Computed values

With DD-RSH-CAM, we obtain for a Sb dopant on an In site in GaInO4Zn (space group R3m, No. 160) (remark: this charge state isn't settled) a distance between Sb and its nearest neighbor O in the +2 charge state of 2.00 Å, a Sb off-site displacement, q = +2 of 0.01 Å, a distance between Sb and its nearest neighbor O in the 0 charge state of 2.21 Å and a Sb off-site displacement, q = 0 of 0.11 Å.

With DFT-HSE06, we obtain for a defect pair of a C interstitial and substitutional As in Si (net spin moment: 1 μB for charge 0, 0 μB for charge -1) (remark: it has rearranged away from the named sites; such values missed their lab check) an energy released on relaxing charge state 0 from the equilibrium geometry of charge state -1 to its own of 0.10 eV, a HR factor, q = 0, starting at the q = -1 geometry of 3.0, a ħω_eff, charge state q = 0, along the 0/-1 configuration coordinate of 31 meV, an energy released on relaxing charge state -1 from the equilibrium geometry of charge state 0 to its own of 0.10 eV, a HR factor, q = -1, starting at the q = 0 geometry of 2.9 and a ħω_eff, charge state q = -1, along the 0/-1 configuration coordinate of 33 meV.

With DFT-r2SCAN, we obtain for an O atom (bonded to 3 Zn at 1.90 to 1.94 Å) in a-In–Ga–Zn–O with cation ratio In:Ga:Zn = 2:1:2 (defect-free quenched configuration #3) (remark: such values missed their lab check; a learned potential made the glass) a nuclear quadrupole coupling constant C_Q of ¹⁷O of 2.92 MHz and a quadrupolar asymmetry of 0.18.

Calculations on surface-bound SiF3N(CH3)2 on silicon-terminated C54-TiSi2(111) with rev-vdW-DF2 yield a ΔE_ZPE upon adsorption of 0.02 eV, a net Bader charge of the adsorbate of -0.01 e, an adsorption-induced work function change at a coverage of one adsorbate per 1.36 nm² of -0.30 eV and an ω_max of the adsorbate (harmonic) of 3021 cm⁻¹.

With DFT-PBEsol, we obtain for substitutional Pd in Ru (remark: this method missed its lab check) a P_min, lowest principal value of the elastic dipole tensor Pij (P > 0 for expansion) of 1.9 eV, a second-largest principal component of the elastic dipole tensor (positive if the defect expands the lattice) of 1.9 eV and a maximum eigenvalue of the elastic dipole tensor Pij (positive = expansive) of 2.9 eV.

With HSE06+D3(BJ)//r2SCAN+rVV10, we obtain for a single Sb adatom on a free monolayer of MoS2, with one top S in 16 missing (non-reacted adsorption configuration) (remark: the same calculation in r2SCAN+rVV10 missed its lab check) a binding energy relative to the free atom (positive = bound) of 3.94 eV.

Calculations on an In atom (bonded to 6 O; 4.00 Å from the defect) at an O vacancy holding one H (charge +1; as H on metal; the missing O was bonded to 2 In and 2 Zn; nearest metals Zn at 2.0 Å, In at 2.3 Å, Zn at 2.4 Å, In at 2.5 Å and Zn at 2.9 Å) in a-In–Ga–Zn–O with cation ratio In:Ga:Zn = 5:1:6 with DFT-r2SCAN (remark: such values missed their lab check, which had only other elements; a learned potential made the glass) yield a quadrupole coupling constant C_Q of ¹¹⁵In of -153 MHz and a quadrupolar asymmetry of 0.88.

With harmonic transition-state theory on rev-vdW-DF2, we obtain for the reaction CH3N(CH3)CH2C(CH3)O* + O* → CH3N(CH3)CH2C(CH2)O* + OH* on Cu(111) (remark: this method missed its lab check on barriers) a log10 of the reverse rate coefficient in s⁻¹ per surface site at 300 °C, for unit coverages of the reacting species of 8.9.

Calculations on the reaction acac* + HCOOH* → Hacac* + HCOO* on Ni(111) (Hacac: acetylacetone (enol), acac: acetylacetonate) with rev-vdW-DF2 (remark: not checked against measurements) yield a ΔE_rxn (species adsorbed separately) of -0.25 eV.

With ωB97M-V/SMD//B3LYP-D4, we obtain for the aqueous cleavage of the Si-Si bond of SiH2-Si on an edge of a ten-atom cage cut from silicon and capped with H, as on a (100) face (a cluster model of silicon) by HF2⁻ (3 further explicit waters, etchant at 1 mol/L, associative path) (remark: this method missed its lab check; no saddle was found, so a constrained structure stands in for it) a Gibbs energy change from the separated reactants to transition state 2 (Si–Si bond scission) at 25 °C of 92.2 kJ/mol.

Calculations on the aqueous equilibrium [TeO(OH)5]⁻ + C2H2O4 ⇌ [TeO(C2O4)(OH)3]⁻ + 2 H2O (ligand, in any protonation state: oxalate) with r2SCAN-D4/SMD//B3LYP-D4 with no outer waters (remark: not checked against measurements, and ωB97M-V/SMD's mean absolute error on binding constants is 8.1 log units) yield a log K at 25 °C of 6.6.

With DFT-r2SCAN, we obtain for an O atom (bonded to 1 In and 2 Ga; 3.68 Å from the defect) at interstitial H (charge +1; as a hydroxyl; nearest metals Ga at 2.5 Å, Ga at 2.6 Å, Ga at 2.6 Å, In at 2.8 Å and In at 2.9 Å) in a-In-Ga-O (cation ratio In:Ga = 2:1) (remark: not checked against measurements; a learned potential made the glass; without the cell's charged background, about 0.2 eV higher per unit of positive charge; with the core hole its sign may differ) a ΔEB(O 1s, initial state) with respect to the pristine-film O average of -0.46 eV and an O 1s binding energy shift in the initial-state approximation, relative to the same atom without the defect of 0.11 eV.

Calculations on the gas-phase dissociative electron attachment e⁻ + Zn(NMe2)2 → Zn(NMe2) + NMe2⁻ with r2SCAN-D4//ωB97X-D3(BJ) (remark: not checked against measurements) yield a thermochemical threshold at 0 K of 2.33 eV.

Calculations on oxygen vacancy with incorporated fluorine near the interface between amorphous HfO2 and the amorphous In3GaZn2O8 beneath it (0.1 Å into the a-HfO2 from interface 1) with DFT-r2SCAN (remark: one site in one model; a lower structure may be missing; not checked against measurements) yield a F binding energy with EF at the valence band edge of a-In3GaZn2O8 (free-atom reference, positive = bound) of 3.40 eV, an energy required to remove the F atom to a free atom, with the Fermi level at midgap of amorphous In3GaZn2O8 of 3.99 eV and an energy released on binding a free F atom, with the Fermi level at the conduction-band minimum of amorphous In3GaZn2O8 of 4.58 eV.

With r2SCAN+rVV10, we obtain for the ligand transfer F* + GeCl4 → Cl* + GeFCl3, which hands Cl to a top Al atom (originally bonded to 5 F) on α-AlF3(01-12) at its fivefold site (1.92 nm² cell) a ΔZPE of activation from the adsorbed state of 0.00 eV, a ZPE correction to the transition-state energy (vs. separated reactants) of 0.02 eV and a zero-point energy change upon adsorption prior to reaction of 0.02 eV.

With DFT-PBEsol, we obtain for the band of the scissor of NH2 bonded to Si (3 modes per cell) at the reacting site after the step N-H* + Hf(NMe2)4 → N-Hf(NMe2)3* + HNMe2 on β-Si3N4(0001) surface terminated with 6.0 NH2 and 6.0 NH per nm² (in-plane cell area of 1.5 nm²) (remark: not checked against measurements; the product may have lower forms; rough, from few k-points) an infrared band strength per cell, summed over the two in-plane axes of 33 km/mol.

With r2SCAN+rVV10, we obtain for the reaction [C4H9S]* + MoCl5 → Cl* + [C4H9S]MoCl4* at a full inhibitor layer of butanethiol (bound by BuSH → C4H9S* + ½ H2; 5.9 per nm²), less one molecule per cell, on bare Mo(110) (1.54 nm² cell) a QTAIM charge of the reacting S atom at the transition state of -0.62 e and a QTAIM charge of the reacting Cl atom at the transition state of -0.64 e.

Calculations on a Si atom (in SiH2; bonded to 2 H, and to 3 W of the surface) of the adsorbed product of the step SiH4 → SiH3* + H* on adsorbate-free W(110) (surface concentration Γ = 0.88 nm⁻²) with r2SCAN on r2SCAN+rVV10 geometries (remark: the product may have lower forms) yield a Si Bader charge (ground state) of 1.21 e, a QTAIM charge of Si in the presence of the core hole, including the hole's charge of 0.19 e and a Bader electron gain ΔN of the adsorbate in response to core ionization (overestimates the transferred charge) of 1.40.

With HSE06 ΔSCF, we obtain for an O atom (bonded to 2 Si at 1.57 to 1.81 Å with an angle of 158°; 2.2 Å from the defect's centre; 2.1 Å into the amorphous SiO2 from the interface) at interstitial H (charge -1; 3.8 Å into the amorphous SiO2 from the interface) in a stack of atomistic model 2 of SiO2 on the (001) surface of silicon (remark: atoms' shifts narrowly missed their lab check; one small model of the interface) an EB(O 1s, with defect) − EB(O 1s, same atom without defect) of -2.73 eV.

Calculations on the band of the Si-H stretch of SiH3 bonded to Si (the higher in wavenumber of 2 such; one mode per cell) at the reacting site after the step Si2H6(g) → Si2H5* + H* (at the two atoms of one dimer (bare Si and bare Si)) on clean Si0.25Ge0.75(001)-2×1 (in-plane cell area of 2.5 nm²) with rev-vdW-DF2 (remark: the product may have lower forms) yield a d_avg of the bonds involved in the stretching mode of 1.497 Å.

Calculations on an O atom (bonded to 1 In, 1 Ga and 2 Zn at 1.92 to 2.12 Å) in a-In–Ga–Zn–O with cation ratio In:Ga:Zn = 1:1:2 (defect-free quenched configuration #2) with DFT-r2SCAN (remark: such values missed their lab check; a learned potential made the glass) yield a nuclear quadrupole coupling constant C_Q of ¹⁷O of -2.00 MHz and a quadrupolar asymmetry of 0.41.

Calculations on the aqueous conversion of [BiCl(H2O)7]²⁺ (dodecahedral, singlet) to [BiCl(H2O)5]²⁺ (pentagonal pyramidal, singlet) (balanced by liquid water) with PBE0-D3(BJ)/SMD//B3LYP-D4 with no outer waters (remark: not checked against measurements) yield a standard free energy change ΔG° at 25 °C of 8.9 kJ/mol.

With r2SCAN+rVV10, we obtain for SiCl4 on the rutile GeO2 (110) surface, bare (molecular adsorbate, areal density 0.93 nm⁻²) (remark: at best metastable, as a reacted form is lower in r2SCAN+rVV10) a shortest nonbonded Cl···Ge distance between adsorbate Cl and surface Ge of 2.98 Å and a largest change in d(Si–Cl) from the free to the adsorbed molecule of -0.024 Å.

Calculations on polar orthorhombic (Pca21) HfO2 with Ti on 6.25% of the cation sites ((111) film at -3% biaxial strain, one quasi-random Hf30Ti2O64 cell, lowest unconstrained path found for polarization reversal in 32 formula units) with r2SCAN+rVV10 yield a VTS per cation of 31.69 Å^3 and a theoretical bandgap energy (at the transition state) of 3.50 eV.

Calculations on the gas-phase dissociation PCl2(OiPr) → PCl(OiPr) + Cl with r2SCAN-D4//ωB97X-D3(BJ) (remark: not checked against measurements) yield a ΔE_diss(0 K) of 3.54 eV.

With ωB97X-D3(BJ), we obtain for gaseous ZrCl3(OAc)⁺ (doublet, cation of: (acetato)trichlorozirconium) a maximum Cl–Zr–O valence angle of 134 degrees and an O–Zr–O angle of 63 degrees.

With r2SCAN+rVV10, we obtain for the P21/c phase of Hf0.5Zr0.5O2 (epitaxial constraint: polar phase (111), biaxial strain -2%, orientation of lowest energy for this phase, 1 SQS, Hf16Zr16O64) (remark: not checked against measurements; the monoclinic phase is strongly distorted) a total energy relative to the ferroelectric orthorhombic (Pca2_1) film of 11.3 meV per formula unit.

With PBEsol on r2SCAN geometries, we obtain for an excess Al atom in non-crystalline TaN (initial guess: largest voids, structure relaxed, mean across sites) (remark: the same calculation in r2SCAN missed its lab check; a learned potential made the glass; some hops end in hardly any well; some hops don't start from their lowest state; single hops understate the barrier to diffusion) a lowest hopping barrier (single jump) of 1.25 eV and an insertion energy at the transition state of the easiest hop, with respect to bulk Al of 1.52 eV.

Calculations on the ligand transfer F* + Zn(C2H5)2 → C2H5* + ZnF(C2H5), which hands C2H5 to a top Hf atom (originally bonded to 5 F and 3 O) on fluorinated m-HfO2(-111) with 18.3 F/nm² (surface area of 1.31 nm² per cell) with transition-state theory on HSE06-D3(BJ)//r2SCAN+rVV10 (remark: r2SCAN+rVV10 missed its lab check on barriers; a higher saddle may lie on the way; the products lie above the transition state; the starting site has a lower form; the surface is metastable, as it has a lower form) yield a log10(rate/s⁻¹) per free site, from the gas at 1 Torr and 350 °C of 4.3, a log10(k/s⁻¹) from the adsorbed state at 150 °C of 10.9, a log10(k/s⁻¹) from the adsorbed state at 250 °C of 11.2 and a log10(k/s⁻¹) from the adsorbed state at 350 °C of 11.4.

Calculations on multilayer WSe2 (layers: 5, stacking: AbA CaC AcA CaC AbA) (stacking listed bottom to top, anions in uppercase) with DFT (LDA) (remark: not checked against measurements) yield a lattice constant a (taken from the isolated layer and kept fixed) of 3.252 Å, an electrostatic potential difference (vacuum above minus vacuum below) of 0.0 mV and an out-of-plane polarization P_2D (positive upward) of 0.000 pC/m.

Calculations on wurtzite-type Al0.75Sc0.25N with gadolinium substituted on 16.7% of the cation sites (fully relaxed Al28Sc12Gd8N48 supercell, one special quasi-random structure) with DFT (LDA) (remark: not checked against measurements) yield a lattice constant a of 3.333 Å and a c-axis lattice parameter of 5.021 Å.

Calculations on a single Ru-for-Si substitution in the terminating Si plane of Mo3Si(110) with rev-vdW-DF2 yield a z(Ru) − z(top atoms of clean surface) of 0.14 Å, a Ru offset from the lattice site of 0.17 Å, a shortest Ru–Mo distance of 2.59 Å, a Bader charge on Ru of -0.59 e and a maximum relaxation distance of any host atom of 0.09 Å.